Computed values

Compound  Space group  System  Theory  Remark  Result
RbAgO2  C2/c  -  HSE06  -  theoretical band gap 2.89 eV
rhombohedral NaGeCl3  R3c, No. 161  +1.5% biaxial strain in the (0001) plane  r2SCAN+D3(BJ)-ATM  without LO-TO splitting  highest zone-center phonon frequency 301 cm-1
monoclinic LaAlSeS  Pm, No. 6  +1.6% biaxial strain in the (001) plane, other dimensions held  PET-OMAD-S (machine-learned potential)  without LO-TO splitting  highest zone-center phonon frequency 287 cm-1
Zr2C  P42/mnm  -  PBEsol  -  resistivity times mean free path, ρλ (along c) 11.45 10⁻¹⁶ Ω m²
cubic Ba2MgSeO6  Fm-3m, No. 225  -  r²SCAN  -  lowest optical phonon at the zone centre (negative if imaginary) 139.6 cm⁻¹
orthorhombic La2Br4ICl  Amm2, No. 38  -  r2SCAN+D4  -  theoretical smallest direct gap 2.805 eV
rhombohedral Cs2RbMg3H9  R-3m, No. 166  -  HSE06  -  lowest optical phonon at the zone centre (negative if imaginary) 55.03 cm⁻¹
Ruddlesden-Popper Sr3Fe2O6  -  +3% shear strain between [001] and [110]  r²SCAN  not the ground state  net magnetic moment 0.86 μB/atom